Simulation summary

| formula | symmetry | functional | result |
|---|---|---|---|
| Sc6SnSe3S2 | #12 | r²SCAN | mean Bader charge (Sc) 1.59 e; mean Bader charge (Sn) -1.69 e; mean Bader charge (Se) -1.47 e; mean Bader charge (S) -1.71 e |
| Ga3Al4 | #71 | r²SCAN | mean Bader charge (Ga) -0.59 e; mean Bader charge (Al) 0.44 e |
| Y5NS5 | #12 | r²SCAN | mean Bader charge (Y) 1.88 e; mean Bader charge (N) -2.05 e; mean Bader charge (S) -1.47 e |
| TlSrIn2Br5 | Cmc21 | r²SCAN+rVV10 | mean Bader charge (Tl) 0.66 e; mean Bader charge (Sr) 1.58 e; mean Bader charge (In) 0.73 e; mean Bader charge (Br) -0.74 e |
| Ba3PtSn3 | C2/m | r²SCAN | mean Bader charge (Ba) 1.20 e; mean Bader charge (Pt) -1.40 e; mean Bader charge (Sn) -0.74 e |
| TlSr4Fe2O9 | #42 | r²SCAN+U | mean Bader charge (Tl) 1.38 e; mean Bader charge (Sr) 1.60 e; mean Bader charge (Fe) 1.90 e; mean Bader charge (O) -1.29 e |
| Zr (zirconium) | #166 | r²SCAN | mean Bader charge (Zr) 0.02 e |
| Nb2FeSi3 | #194 | r²SCAN | mean Bader charge (Nb) 0.88 e; mean Bader charge (Fe) -0.62 e; mean Bader charge (Si) -0.38 e |
| Zr2Co3Cu | #194 | r²SCAN | mean Bader charge (Zr) 1.37 e; mean Bader charge (Co) -0.66 e; mean Bader charge (Cu) -0.75 e |
| La4Ga3 | R-3m | r²SCAN | mean Bader charge (La) 1.09 e; mean Bader charge (Ga) -1.46 e |
| TiPd2 | #71 | r²SCAN | mean Bader charge (Ti) 1.54 e; mean Bader charge (Pd) -0.77 e |
| Zr5C4 | #166 | r²SCAN | mean Bader charge (Zr) 1.67 e; mean Bader charge (C) -2.09 e |